Simulation summary

[r²SCAN] Sr2In3Al (P3m1): resistivity times mean free path along worst axis = 209 ×10⁻¹⁶ Ω m²
[r2SCAN+U] CrTa2O5N (P21): magnetic moment = 0.00 μB per atom
[r²SCAN] KRaEuWO₆ (F4̄3m, cubic): magnetisation = 0.46 T
[r²SCAN] Sc₂CuAg (P4/mmm, tetragonal): interband ε2 (0.5 eV) = 79, interband ε2 (0.75 eV) = 21, interband ε2 (1 eV) = 8.2, interband ε2 (1.25 eV) = 7.1, interband ε2 (1.5 eV) = 6.5, interband ε2 (2 eV) = 6.2
[r2SCAN+U] Fe6OF11 (P1): field gradient Vzz (O) = -3.58 ×10²¹ V/m², field gradient's asymmetry (O) = 0.66, quadrupole coupling size (O) = 2.22 MHz, highest NQR line (O) = 0.621 MHz
[r²SCAN] La2Cu3InAl4 (P-4m2): unscreened plasma energy of free electrons = 4.48 eV, least unscreened plasma energy over polarisations = 3.30 eV, lowest plasmon = 13.08 eV, sunlight absorbed by an opaque piece = 42 %, daylight through a 10 nm film = 23 %, width of hyperbolic range = 0.00 eV
[r2SCAN+rVV10 shifted to the HSE06 gap] K₂Tl₃Cl₅ (C2/m, monoclinic): onset of direct absorption at 1 per μm = 3.38 eV, calculated onset above band gap = 0.07 eV, onset of direct absorption at 10 per μm = 4.27 eV, direct absorption at 589 nm = 0.00 per μm, efficiency of an ideal solar cell 0.5 μm thick by direct absorption = 1.7 %
[r2SCAN+rVV10] SrLaAgTe₂S (Cmcm, orthorhombic): formation energy = -1.62 eV per atom
[r²SCAN] Zr₂O (Pnnm, orthorhombic): colour CIELAB (L*) = 73, colour CIELAB (a*) = 1, colour CIELAB (b*) = 2, colour CIELAB (C*) = 2
[r²SCAN] TiNbMoIr (F-43m): mean Bader basin volume (Ti) = 9.4 Å³, mean Bader basin volume (Nb) = 13.2 Å³, mean Bader basin volume (Mo) = 17.5 Å³, mean Bader basin volume (Ir) = 22.7 Å³
[r2SCAN+rVV10] Cs2CdNp3S8 (Cm): electron density of states mass = 16 m_e, effective density of conduction states at 300 K = 1.6e+21 per cm³, distance to the next conduction band of its spin = 0.04 eV, hole density of states mass = 15 m_e, effective density of valence states at 300 K = 1.4e+21 per cm³, distance to the next valence band of its spin = 0.07 eV
[r²SCAN] Ti₂PdGe₂ (C2/m, monoclinic): plasma frequency = 2.04 eV, rms Fermi velocity = 2.20 ×10⁵ m/s, resistivity times mean free path = 28.9 ×10⁻¹⁶ Ω m², lowest plasma frequency = 1.83 eV, highest plasma frequency = 2.18 eV, resistivity times mean free path along best axis = 26.8 ×10⁻¹⁶ Ω m²
[r²SCAN] Pd₈AuAs₂ (C2/m, monoclinic): resistivity times mean free path along worst axis = 18.1 ×10⁻¹⁶ Ω m²
[r²SCAN] Ca₃V₂O₃S₄ (P6₃, hexagonal): elastic constant (C11) = 80.7 GPa, elastic constant (C12) = 58.6 GPa, elastic constant (C13) = 42.4 GPa, elastic constant (C33) = 95.3 GPa, elastic constant (C44) = 20.5 GPa
[r2SCAN+rVV10 shifted to the HSE06 gap] ordered Ba₀.₇₅Sr₀.₂₅Cl₂ (I4/mmm, tetragonal): onset of direct absorption at 1 per μm = 6.95 eV, calculated onset above band gap = 0.34 eV, onset of direct absorption at 10 per μm = 7.46 eV, direct absorption at 589 nm = 0.00 per μm, efficiency of an ideal solar cell 0.5 μm thick by direct absorption = 0.0 %
[r²SCAN] NbCr₂Ni₉ (P4/mmm, tetragonal): nearest neighbours (Cr–Ni) = 2.47 Å, nearest neighbours (Ni–Ni) = 2.51 Å, nearest neighbours (Nb–Ni) = 2.53 Å